Task: estimate the HSE result for Y2NbO4N (Pnma).
Answer: theoretical band-gap energy 3.9 eV